Relaxed structures from a DFT study of interstitial H near the interface of Al2SiO5 on GaN(0001)

They can include metastable forms and reference structures, such as a clean host or a free molecule. Learned potentials proposed many of the starting structures, and made any amorphous part.

A periodic cell (Al30Ga75H5N75O76Si15, charge +1), relaxed in HSE06:
276
Lattice="11.4785 0 0 -0.4415 11.47 0 0.5053 -0.5656 23.5528" pbc="T T T"
N 7.269 8.592 0.013
N 3.606 0.929 0.055
N 0.486 1.663 0.068
N 2.707 3.954 0.107
N 8.103 5.533 0.057
N 10.312 7.838 0.067
N 1.027 10.136 0.051
N 9.41 10.868 0.078
N 4.964 6.29 0.396
Ga 8.492 0.727 0.497
Ga 5.412 1.468 0.507
Ga 7.585 3.715 0.548
Ga 4.493 4.419 0.645
Ga 9.903 5.998 0.634
Ga 6.81 6.842 0.634
Ga 3.569 7.614 0.554
Ga 5.904 9.837 0.581
Ga 2.83 10.586 0.633
Ga 2.252 2.183 0.718
Ga 10.705 2.999 0.659
Ga 1.446 5.297 0.663
Ga 0.597 8.34 0.682
Ga 8.964 9.085 0.719
Ga -0.31 11.381 0.727
H 4.936 6.356 1.398
N 8.49 0.687 2.478
N 5.418 1.435 2.489
N 7.613 3.738 2.519
N 5.873 9.872 2.537
N 2.306 2.19 2.636
N 10.706 2.979 2.6
N 4.521 4.489 2.619
N 1.447 5.296 2.604
N 9.84 6.036 2.579
N 6.747 6.806 2.611
N 3.629 7.571 2.578
N 0.577 8.333 2.605
N 8.962 9.096 2.633
N 2.776 10.618 2.578
N -0.327 11.375 2.641
Ga 6.738 0.181 3.182
Ga 3.664 0.927 3.22
Ga 8.925 2.466 3.183
Ga 5.855 3.215 3.191
Ga 2.757 3.99 3.239
Ga 11.159 4.764 3.231
Ga 8.064 5.516 3.208
Ga 10.286 7.815 3.246
Ga 7.18 8.589 3.232
Ga 4.102 9.345 3.21
Ga 9.367 10.895 3.231
Ga 0.54 1.696 3.266
Ga 4.966 6.284 3.307
Ga 1.896 7.065 3.267
Ga 1.019 10.115 3.258
N 6.734 0.176 5.139
N 8.935 2.46 5.136
N 5.849 3.224 5.144
N 3.645 0.93 5.171
N 0.547 1.692 5.205
N 2.751 3.987 5.185
N 11.155 4.758 5.171
N 8.06 5.52 5.159
N 4.96 6.29 5.209
N 1.879 7.062 5.204
N 10.278 7.827 5.187
N 7.17 8.592 5.176
N 4.088 9.352 5.166
N 1.001 10.119 5.198
N 9.376 10.887 5.174
Ga 11.583 -0.093 5.841
Ga 8.495 0.687 5.803
Ga 5.408 1.447 5.795
Ga 2.318 2.202 5.829
Ga 10.697 2.974 5.798
Ga 7.612 3.731 5.785
Ga 4.52 4.491 5.807
Ga 1.439 5.271 5.818
Ga 9.83 6.035 5.793
Ga 6.737 6.803 5.807
Ga 3.645 7.579 5.835
Ga 0.562 8.342 5.845
Ga 8.938 9.099 5.812
Ga 5.845 9.866 5.813
Ga 2.767 10.619 5.839
N 8.5 0.685 7.749
N 5.39 1.455 7.738
N 10.701 2.973 7.744
N 7.608 3.73 7.732
N 4.509 4.506 7.747
N 9.836 6.037 7.73
N 6.714 6.799 7.746
N 11.572 -0.099 7.801
N 2.309 2.2 7.79
N 1.439 5.276 7.758
N 3.647 7.567 7.769
N 0.569 8.357 7.792
N 8.935 9.092 7.761
N 5.833 9.866 7.762
N 2.753 10.613 7.799
Ga 8.058 5.529 8.323
Ga 6.723 0.192 8.363
Ga 3.646 0.922 8.418
Ga 0.527 1.693 8.399
Ga 8.941 2.469 8.382
Ga 5.83 3.241 8.373
Ga 2.753 4 8.4
Ga 11.154 4.756 8.364
Ga 4.949 6.28 8.412
Ga 1.888 7.06 8.405
Ga 10.278 7.822 8.377
Ga 7.162 8.583 8.386
Ga 4.076 9.331 8.45
Ga 9.354 10.867 8.43
Ga 0.993 10.135 8.483
N 8.071 5.542 10.244
N 6.713 0.221 10.287
N 8.949 2.487 10.339
N 5.816 3.259 10.313
N 11.164 4.75 10.31
N 1.89 7.058 10.334
N 10.306 7.808 10.312
N 7.145 8.569 10.326
N 3.64 0.919 10.381
N 0.503 1.687 10.361
N 2.735 4.001 10.361
N 4.937 6.26 10.365
N 4.07 9.303 10.401
N 9.308 10.858 10.4
N 0.976 10.167 10.496
Ga 5.404 1.464 10.943
Ga 2.286 2.202 10.887
Ga 7.597 3.787 10.857
Ga 9.829 6.034 10.855
Ga 6.717 6.774 10.894
Ga 5.844 9.884 10.927
Ga 11.481 -0.068 11.047
Ga 8.444 0.713 10.967
Ga 10.7 3.001 10.973
Ga 4.498 4.503 11.028
Ga 1.428 5.299 10.952
Ga 0.577 8.322 10.962
Ga 8.916 9.022 11.011
Ga 3.635 7.521 11.115
Ga 2.809 10.601 11.112
H 9.067 8.71 12.503
O 5.975 10.332 12.646
O 2.23 2.071 12.75
O 7.563 3.816 12.703
O 9.78 5.657 12.696
O 6.83 6.393 12.678
O 8.341 1.071 12.837
O 5.45 1.815 12.805
O 1.16 5.468 12.841
O 0.93 8.189 12.786
O 11.066 0.364 12.896
O 11.105 3.149 12.877
O 4.149 4.159 12.886
O 3.537 7.087 12.891
O 3.266 10.535 12.89
Al 7.11 2.252 13.415
Al 0.602 1.76 13.501
Al 11.134 4.823 13.469
Al 8.181 5.424 13.493
Al 3.861 2.248 13.587
Al 2.107 6.682 13.768
Al 9.491 0.167 13.893
O 8.115 10.08 14.038
Si 6.432 10.058 14.126
Si 0.524 8.835 14.215
Al 6.351 7.034 14.279
Si 4.245 4.78 14.405
Si 2.835 10.842 14.387
O 10.472 8.914 14.534
O 1.311 10.223 14.453
O 8.126 7.034 14.6
O 5.926 8.628 14.646
O 3.447 0.942 14.702
O 5.513 5.616 14.832
O 8.702 4.477 14.878
Al 8.81 8.63 14.877
O 2.893 5.492 15.039
O 7.131 2.328 15.093
O 4.082 3.27 15.104
O 1.121 7.545 15.1
O 6.468 -0.323 15.215
O 0.746 1.652 15.17
O 11.171 5.223 15.243
O 9.702 0.703 15.488
O 3.516 10.291 15.831
Si 9.745 4.731 15.998
Al 11.547 6.734 16.44
O 8.539 9.165 16.467
Al 5.539 -0.349 16.649
Al 0.998 0.764 16.56
Al 3.548 2.341 16.642
Si 6.656 2.398 16.571
O 5.272 1.504 16.836
O 10.07 3.337 16.809
O 1.72 3.464 16.845
Al 2.712 4.989 16.864
O 9.696 6.087 16.931
O 0.712 10.523 16.889
Al 9.452 1.33 17.022
O 6.539 3.863 17.177
O 2.629 0.936 17.285
O 1.443 6.141 17.402
Al 2.592 10.606 17.369
O 3.866 6.565 17.482
O 11.124 8.1 17.46
O 7.754 1.633 17.584
Al 11.683 3.212 17.621
O 6.745 6.789 17.564
O 3.906 3.821 17.699
O 11.276 1.37 17.869
Si 8.127 9.683 17.884
O 6.53 10.165 17.884
Si 0.362 9.382 18.005
O 9.374 -0.314 18.229
Al 8.446 6.737 18.165
Si 5.306 6.866 18.231
O 2.002 9.011 18.181
O 4.154 10.76 18.196
Al 2.438 7.281 18.383
Al 5.452 3.989 18.499
O 8.408 8.406 18.865
O 11.333 4.151 19.038
O 4.897 8.176 19.093
Al 5.313 9.871 19.13
O 11.238 10.187 19.235
Al 10.737 0.145 19.261
O 8.824 5.329 19.264
O 5.357 5.583 19.312
O 9.223 2.589 19.433
Al 7.567 1.888 19.453
Si 9.82 4.134 19.616
O 6.143 2.892 19.669
O 2.218 6.92 20.014
O 7.378 0.312 20.214
O 10.7 0.93 20.901
O 5.461 9.988 20.939
Al 5.602 5.996 21.017
O 10.226 3.871 21.244
O 1.758 -0.367 21.319
O 1.437 2.575 21.334
O 2.408 4.708 21.336
O 9.465 7.242 21.307
O 6.382 7.515 21.277
O 7.722 2.414 21.366
O 2.982 9.084 21.364
O 8.114 9.798 21.363
Al 9.473 2.217 21.521
O 4.593 2.439 21.458
O 0.442 6.056 21.492
Si 2.419 6.34 21.497
O 0.301 8.632 21.455
Si 6.854 10.774 21.463
Si 6.159 2.987 21.562
Al 0.531 4.229 21.62
O 4.094 6.698 21.59
Al 4.632 8.487 21.629
O 6.243 4.591 21.665
Al 7.993 8.092 21.653
Al 0.838 0.995 21.762
Al 3.083 3.164 21.815
Si 1.561 9.607 21.831
Si 10.945 7.309 21.873
H 4.06 0.388 22.589
H 8.61 4.998 22.591
H 9.909 10.228 22.614
N 7.211 -0.366 23.242
N 9.49 1.936 23.421
N 2.329 6.532 23.387
N 6.313 2.678 23.453
N 11.722 4.175 23.535
N 4.664 8.777 23.522

A periodic cell (Al30Ga75H5N75O76Si15, net moment 1 μB), relaxed in HSE06:
276
Lattice="11.4785 0 0 -0.4415 11.47 0 0.5053 -0.5656 23.5528" pbc="T T T"
N 3.591 0.917 0.039
N 0.466 1.661 0.064
N 2.694 3.936 0.079
N 8.083 5.55 0.085
N 10.281 7.845 0.072
N 7.238 8.607 0.055
N 0.996 10.14 0.05
N 9.381 10.871 0.084
Ga 8.46 0.726 0.497
Ga 5.385 1.494 0.498
Ga 7.574 3.731 0.548
Ga 3.639 7.527 0.525
Ga 10.688 3.004 0.649
Ga 4.507 4.516 0.575
Ga 1.436 5.299 0.631
Ga 9.881 6.005 0.621
Ga 6.707 6.825 0.629
Ga 5.849 9.833 0.567
Ga 2.819 10.551 0.6
Ga 2.242 2.18 0.692
Ga 0.582 8.336 0.656
Ga 8.938 9.082 0.728
Ga -0.333 11.38 0.722
H 3.151 5.874 1.452
N 8.473 0.687 2.482
N 5.4 1.444 2.482
N 7.602 3.738 2.518
N 5.852 9.883 2.533
N 2.293 2.19 2.618
N 10.688 2.975 2.596
N 4.519 4.491 2.565
N 1.41 5.288 2.608
N 9.824 6.039 2.578
N 6.725 6.81 2.587
N 3.625 7.581 2.563
N 0.564 8.332 2.591
N 8.949 9.099 2.644
N 2.759 10.621 2.562
N -0.344 11.377 2.639
Ga 6.72 0.188 3.172
Ga 3.646 0.927 3.199
Ga 8.911 2.464 3.176
Ga 5.842 3.221 3.168
Ga 2.751 3.992 3.203
Ga 11.128 4.76 3.225
Ga 8.045 5.524 3.185
Ga 4.954 6.289 3.184
Ga 1.882 7.065 3.246
Ga 10.276 7.815 3.235
Ga 7.158 8.593 3.208
Ga 4.088 9.358 3.191
Ga 1.006 10.114 3.239
Ga 9.352 10.897 3.227
Ga 0.529 1.699 3.253
N 6.723 0.182 5.134
N 8.926 2.462 5.133
N 5.838 3.228 5.128
N 8.049 5.524 5.144
N 4.95 6.29 5.14
N 3.634 0.931 5.159
N 0.54 1.695 5.199
N 2.746 3.987 5.16
N 11.142 4.757 5.17
N 1.871 7.063 5.188
N 10.271 7.829 5.181
N 7.159 8.594 5.161
N 4.076 9.355 5.153
N 0.991 10.121 5.187
N 9.367 10.891 5.173
Ga 11.576 -0.091 5.83
Ga 8.485 0.69 5.795
Ga 5.395 1.454 5.781
Ga 2.314 2.208 5.813
Ga 10.688 2.974 5.791
Ga 7.601 3.736 5.768
Ga 4.514 4.508 5.774
Ga 1.433 5.27 5.796
Ga 9.818 6.037 5.78
Ga 6.712 6.8 5.771
Ga 3.647 7.569 5.798
Ga 0.558 8.343 5.83
Ga 8.928 9.099 5.796
Ga 5.834 9.868 5.793
Ga 2.757 10.621 5.824
N 8.498 0.688 7.745
N 5.384 1.461 7.728
N 10.698 2.975 7.74
N 7.603 3.732 7.722
N 4.505 4.51 7.726
N 1.437 5.274 7.743
N 9.832 6.038 7.722
N 6.707 6.797 7.721
N 3.647 7.564 7.744
N 8.932 9.094 7.749
N 5.828 9.869 7.746
N 11.569 -0.096 7.795
N 2.307 2.203 7.782
N 0.569 8.358 7.782
N 2.749 10.616 7.787
Ga 6.718 0.196 8.346
Ga 8.053 5.533 8.308
Ga 3.643 0.922 8.411
Ga 0.525 1.696 8.393
Ga 8.937 2.473 8.374
Ga 5.824 3.247 8.362
Ga 2.755 4.004 8.391
Ga 11.154 4.759 8.356
Ga 4.946 6.28 8.399
Ga 1.891 7.057 8.387
Ga 10.275 7.824 8.362
Ga 7.156 8.58 8.361
Ga 4.072 9.328 8.427
Ga 9.351 10.868 8.423
Ga 0.992 10.138 8.472
N 8.075 5.545 10.233
N 6.712 0.226 10.269
N 8.951 2.491 10.334
N 5.816 3.265 10.309
N 11.169 4.754 10.306
N 1.896 7.053 10.319
N 10.309 7.811 10.299
N 7.143 8.567 10.3
N 3.641 0.916 10.38
N 0.506 1.692 10.357
N 2.741 4.004 10.36
N 4.941 6.257 10.358
N 4.071 9.297 10.38
N 9.31 10.859 10.402
N 0.979 10.171 10.485
Ga 9.833 6.038 10.848
Ga 5.406 1.467 10.937
Ga 2.29 2.204 10.885
Ga 7.6 3.793 10.853
Ga 6.721 6.776 10.886
Ga 0.583 8.322 10.941
Ga 5.845 9.883 10.896
Ga 11.487 -0.062 11.045
Ga 8.441 0.715 10.959
Ga 10.703 3.006 10.975
Ga 4.5 4.505 11.041
Ga 1.433 5.3 10.956
Ga 8.911 9.018 10.997
Ga 3.638 7.519 11.107
Ga 2.816 10.592 11.111
H 9.025 8.656 12.482
O 6.008 10.339 12.608
O 2.236 2.091 12.746
O 7.575 3.829 12.7
O 9.796 5.67 12.693
O 6.851 6.405 12.672
O 0.96 8.184 12.75
O 8.346 1.087 12.828
O 5.457 1.823 12.797
O 11.087 0.381 12.897
O 11.109 3.16 12.88
O 4.16 4.16 12.914
O 1.182 5.454 12.857
O 3.561 7.07 12.883
O 3.295 10.454 12.88
Al 7.114 2.264 13.413
Al 0.618 1.779 13.513
Al 11.139 4.833 13.486
Al 8.199 5.43 13.499
Al 3.867 2.24 13.601
Al 2.155 6.648 13.786
Al 9.505 0.189 13.879
O 8.146 10.096 14
Si 6.461 10.076 14.091
Si 0.557 8.815 14.18
Al 6.364 7.041 14.275
Si 4.282 4.764 14.442
O 1.342 10.194 14.448
Si 2.872 10.8 14.377
O 10.5 8.881 14.469
O 3.457 0.898 14.647
O 8.137 7.036 14.608
O 5.959 8.646 14.617
O 5.563 5.602 14.831
Al 8.84 8.635 14.839
O 8.77 4.484 14.871
O 7.122 2.401 15.085
O 4.099 3.252 15.132
O 2.957 5.508 15.097
O 1.159 7.533 15.07
O 6.488 -0.29 15.16
O 0.787 1.718 15.185
O 11.201 5.249 15.262
O 9.724 0.759 15.456
O 3.563 10.286 15.834
Si 9.775 4.76 16.026
Al 0.11 6.757 16.43
O 8.623 9.24 16.406
Al 5.624 -0.377 16.645
Al 1.088 0.841 16.576
Si 6.689 2.436 16.58
Al 3.654 2.398 16.741
O 5.325 1.517 16.837
O 10.112 3.373 16.849
O 0.789 10.595 16.884
Al 9.502 1.356 17.006
O 1.771 3.514 16.965
Al 2.782 5.039 16.962
O 9.709 6.114 16.955
O 6.607 3.885 17.226
O 2.711 0.989 17.303
O 1.475 6.186 17.414
O 11.179 8.163 17.384
Al 2.671 10.643 17.384
O 7.792 1.613 17.533
Al 11.713 3.245 17.694
O 4.012 3.882 17.744
O 3.901 6.607 17.698
O 6.72 6.774 17.747
Si 8.156 9.7 17.823
O 6.546 10.133 17.764
O 11.314 1.392 17.874
Si 0.411 9.431 17.965
O 9.38 -0.282 18.224
Al 8.443 6.731 18.229
O 2.04 9.056 18.186
O 4.226 10.801 18.205
Al 2.423 7.325 18.447
Si 5.328 6.894 18.527
Al 5.562 4.077 18.597
O 8.461 8.443 18.807
Al 10.76 0.15 19.247
O 11.32 4.097 19.151
Al 5.452 10.057 19.214
O 11.258 10.199 19.2
O 8.844 5.31 19.272
O 4.976 8.302 19.272
Al 7.545 1.726 19.393
O 9.168 2.543 19.462
O 6.203 2.813 19.642
O 5.383 5.58 19.552
Si 9.773 4.087 19.663
O 7.098 0.076 19.973
O 2.07 6.958 20.049
O 10.69 0.898 20.899
O 5.352 10.019 21.078
O 1.745 -0.377 21.314
O 7.665 1.973 21.346
O 1.418 2.567 21.314
O 10.136 3.809 21.29
O 2.324 4.728 21.321
O 9.39 7.311 21.313
O 4.614 2.626 21.412
O 6.356 7.496 21.351
O 2.929 9.038 21.376
O 8.037 9.849 21.352
Al 9.441 2.141 21.53
Si 6.244 2.934 21.512
O 6.703 4.475 21.498
Al 5.677 5.872 21.502
O 0.275 6.021 21.47
Si 2.42 6.359 21.494
O 4.056 6.675 21.504
Al 4.61 8.433 21.537
O 0.236 8.644 21.467
Si 6.754 10.796 21.481
Al 0.466 4.234 21.592
Al 7.929 8.136 21.71
Al 0.833 0.989 21.761
Al 3.049 3.202 21.79
Si 1.522 9.588 21.829
Si 10.875 7.313 21.867
H 4.043 0.353 22.573
H 8.548 4.998 22.619
H 9.891 10.225 22.62
N 7.178 -0.344 23.256
N 2.299 6.544 23.346
N 9.47 1.932 23.43
N 6.317 2.689 23.419
N 11.7 4.172 23.529
N 5.5 5.718 23.517
N 4.632 8.735 23.503

A periodic cell (Al30Ga75H5N75O76Si15, charge -1), relaxed in HSE06:
276
Lattice="11.4785 0 0 -0.4415 11.47 0 0.5053 -0.5656 23.5528" pbc="T T T"
N 3.596 0.89 0.049
N 11.243 4.754 0.009
N 0.456 1.658 0.066
N 2.693 3.872 0.054
N 8.11 5.55 0.093
N 10.267 7.848 0.066
N 7.237 8.625 0.067
N 0.99 10.155 0.055
N 9.374 10.875 0.093
Ga 8.453 0.73 0.503
Ga 5.376 1.512 0.499
Ga 7.566 3.742 0.55
Ga 4.46 4.566 0.586
Ga 9.912 6.004 0.627
Ga 6.727 6.829 0.623
Ga 3.614 7.428 0.584
Ga 0.574 8.343 0.629
Ga 5.831 9.825 0.588
Ga 2.82 10.527 0.615
Ga 2.242 2.158 0.684
Ga 10.705 3.023 0.657
Ga 1.548 5.329 0.669
Ga 8.939 9.084 0.733
Ga -0.34 11.384 0.726
H 3.082 5.881 1.225
N 8.471 0.688 2.49
N 5.398 1.449 2.489
N 7.6 3.74 2.525
N 2.29 2.19 2.62
N 10.682 2.97 2.607
N 4.524 4.49 2.578
N 9.819 6.039 2.59
N 6.723 6.813 2.589
N 3.64 7.617 2.617
N 0.57 8.325 2.579
N 5.855 9.892 2.552
N 2.759 10.626 2.578
N -0.345 11.376 2.647
N 1.375 5.272 2.663
N 8.951 9.098 2.652
Ga 6.717 0.195 3.175
Ga 3.642 0.933 3.199
Ga 8.908 2.466 3.175
Ga 5.836 3.23 3.169
Ga 2.745 4.005 3.193
Ga 11.12 4.756 3.242
Ga 8.041 5.528 3.183
Ga 4.939 6.295 3.176
Ga 1.898 7.048 3.232
Ga 10.285 7.812 3.23
Ga 7.157 8.593 3.209
Ga 4.09 9.367 3.213
Ga 1.007 10.106 3.234
Ga 9.351 10.898 3.228
Ga 0.53 1.701 3.253
N 6.723 0.186 5.144
N 8.923 2.462 5.14
N 5.838 3.228 5.138
N 4.95 6.29 5.147
N 3.633 0.935 5.166
N 0.538 1.695 5.206
N 2.746 3.986 5.167
N 11.128 4.753 5.194
N 8.045 5.526 5.15
N 1.869 7.065 5.194
N 10.271 7.829 5.185
N 7.158 8.595 5.169
N 4.077 9.368 5.18
N 0.99 10.12 5.19
N 9.365 10.892 5.179
Ga 11.576 -0.091 5.827
Ga 8.483 0.691 5.796
Ga 5.393 1.456 5.782
Ga 2.312 2.212 5.812
Ga 10.684 2.972 5.795
Ga 7.599 3.737 5.768
Ga 4.512 4.51 5.77
Ga 1.429 5.27 5.786
Ga 9.813 6.039 5.782
Ga 6.707 6.8 5.769
Ga 3.645 7.572 5.791
Ga 0.559 8.341 5.828
Ga 8.928 9.099 5.793
Ga 5.836 9.872 5.799
Ga 2.754 10.626 5.827
N 5.382 1.461 7.735
N 10.696 2.973 7.749
N 7.602 3.733 7.727
N 4.504 4.511 7.731
N 1.436 5.274 7.745
N 9.829 6.041 7.73
N 6.706 6.798 7.726
N 3.646 7.564 7.746
N 11.567 -0.097 7.799
N 8.497 0.688 7.75
N 2.305 2.203 7.788
N 0.568 8.359 7.786
N 8.931 9.095 7.753
N 5.83 9.871 7.756
N 2.746 10.618 7.795
Ga 6.717 0.197 8.348
Ga 8.05 5.534 8.308
Ga 3.641 0.924 8.412
Ga 0.524 1.695 8.393
Ga 8.935 2.474 8.376
Ga 5.822 3.249 8.361
Ga 2.752 4.006 8.387
Ga 11.153 4.759 8.351
Ga 4.944 6.282 8.397
Ga 1.89 7.057 8.382
Ga 10.274 7.825 8.362
Ga 7.156 8.58 8.361
Ga 4.07 9.328 8.423
Ga 9.35 10.868 8.422
Ga 0.989 10.137 8.472
N 8.074 5.546 10.236
N 6.711 0.227 10.273
N 8.95 2.491 10.338
N 5.815 3.265 10.311
N 11.168 4.753 10.306
N 1.895 7.053 10.318
N 10.308 7.812 10.301
N 7.143 8.567 10.303
N 3.64 0.916 10.385
N 0.505 1.691 10.361
N 2.74 4.004 10.36
N 4.94 6.257 10.361
N 4.07 9.297 10.379
N 9.309 10.858 10.405
N 0.977 10.171 10.49
Ga 9.832 6.038 10.845
Ga 5.404 1.468 10.937
Ga 2.288 2.205 10.885
Ga 7.599 3.793 10.851
Ga 6.719 6.776 10.887
Ga 0.582 8.321 10.94
Ga 5.843 9.883 10.895
Ga 11.486 -0.063 11.046
Ga 8.44 0.715 10.961
Ga 10.702 3.005 10.973
Ga 4.498 4.505 11.04
Ga 1.432 5.3 10.952
Ga 8.91 9.017 10.999
Ga 3.636 7.52 11.106
Ga 2.816 10.59 11.111
H 9.022 8.65 12.483
O 6.004 10.338 12.608
O 2.233 2.095 12.747
O 7.575 3.83 12.7
O 9.798 5.671 12.692
O 6.853 6.407 12.675
O 0.956 8.178 12.749
O 8.345 1.088 12.829
O 5.456 1.823 12.797
O 11.084 0.381 12.9
O 11.107 3.158 12.882
O 4.16 4.159 12.914
O 1.184 5.45 12.855
O 3.558 7.072 12.883
O 3.295 10.439 12.879
Al 7.112 2.265 13.412
Al 0.617 1.778 13.514
Al 11.14 4.832 13.484
Al 8.201 5.431 13.497
Al 3.865 2.238 13.603
Al 2.154 6.644 13.787
Al 9.503 0.191 13.884
O 8.143 10.097 13.994
Si 6.458 10.076 14.091
Si 0.554 8.81 14.179
Al 6.368 7.039 14.28
Si 4.281 4.761 14.443
O 1.342 10.188 14.443
Si 2.873 10.791 14.376
O 10.497 8.887 14.46
O 3.455 0.89 14.635
O 8.14 7.04 14.608
O 5.958 8.644 14.615
O 5.563 5.6 14.829
Al 8.84 8.641 14.839
O 8.768 4.488 14.868
O 7.118 2.399 15.081
O 4.095 3.249 15.132
O 2.958 5.508 15.096
O 1.152 7.526 15.069
O 6.482 -0.292 15.158
O 0.788 1.71 15.186
O 11.205 5.24 15.258
O 9.722 0.757 15.461
O 3.562 10.279 15.832
Si 9.777 4.751 16.023
Al 0.111 6.746 16.44
O 8.627 9.264 16.398
Al 1.085 0.825 16.573
Si 6.683 2.433 16.577
Al 5.63 -0.375 16.654
O 5.316 1.516 16.83
Al 3.642 2.404 16.752
O 10.117 3.352 16.82
O 0.793 10.581 16.876
Al 9.501 1.366 17.011
O 1.787 3.509 16.955
Al 2.796 5.044 16.974
O 9.718 6.102 16.954
O 6.604 3.886 17.211
O 2.708 0.981 17.297
O 1.482 6.185 17.417
O 11.176 8.159 17.378
Al 2.674 10.635 17.384
O 7.784 1.604 17.523
Al 0.242 3.234 17.674
O 3.902 6.587 17.692
O 6.737 6.767 17.715
O 4.018 3.879 17.752
Si 8.155 9.706 17.82
O 6.547 10.145 17.759
O 11.321 1.383 17.867
Si 0.412 9.422 17.964
O 9.377 -0.278 18.231
Al 8.449 6.722 18.238
O 2.041 9.048 18.184
O 4.225 10.803 18.205
Si 5.346 6.89 18.505
Al 2.435 7.319 18.46
Al 5.576 4.075 18.599
O 8.461 8.443 18.79
O 11.313 4.095 19.108
O 4.99 8.306 19.208
Al 5.45 10.051 19.219
O 11.256 10.198 19.191
Al 10.759 0.149 19.254
O 8.854 5.3 19.274
Al 7.551 1.72 19.395
O 9.176 2.532 19.43
O 5.416 5.586 19.533
O 6.218 2.808 19.625
Si 9.787 4.074 19.661
O 7.069 0.076 19.973
O 2.054 6.958 20.056
O 10.689 0.889 20.903
O 5.351 10.004 21.086
O 1.737 -0.382 21.31
O 7.674 1.967 21.342
O 1.413 2.571 21.303
O 10.152 3.772 21.281
O 2.32 4.744 21.328
O 9.371 7.363 21.304
O 6.363 7.524 21.34
O 4.622 2.663 21.379
O 11.632 5.982 21.415
O 2.94 9.049 21.38
O 8.037 9.882 21.352
Si 6.252 2.947 21.52
O 6.742 4.477 21.468
Al 5.72 5.884 21.515
Si 2.465 6.378 21.494
O 4.091 6.675 21.467
O 0.244 8.632 21.468
Si 6.74 10.807 21.489
Al 9.446 2.127 21.551
Al 0.474 4.249 21.638
Al 4.612 8.433 21.61
Al 7.922 8.172 21.727
Al 0.838 0.993 21.764
Al 3.047 3.205 21.782
Si 1.523 9.584 21.834
Si 10.857 7.306 21.856
H 4.043 0.321 22.584
H 8.572 4.999 22.627
H 9.886 10.229 22.63
N 7.167 -0.339 23.264
N 2.257 6.611 23.259
N 9.473 1.937 23.445
N 6.308 2.707 23.418
N 5.556 5.732 23.482
N 4.621 8.696 23.545
